boundary diffusion of F in hcp Ru along the (202̄1)[12̄10] symmetric tilt boundary by RPBE (remark: the same calculation in r2SCAN missed its lab check) → migration energy of the F–vacancy pair on Ru sites along [12̄10] 1.50 eV, migration energy of the F–vacancy pair on Ru sites along [101̄4̄] 3.43 eV, activation energy for migration of interstitial F along [12̄10] 0.59 eV, activation energy for migration of interstitial F along [101̄4̄] 2.17 eV